formula & space group & case & functional & work function [eV] \\
\hline
tetragonal MgYGe (001) & I4/mmm, #139 & film thickness 22.7 Å & AM05 & 2.45 \\